DFT results

formula & symmetry & case & theory & average volume per atom [A^3/atom] \\
\hline
ordered Hf₀.₅Zr₀.₅O₂ & Cmmm & at 4 GPa & PBEsol & 12.3 \\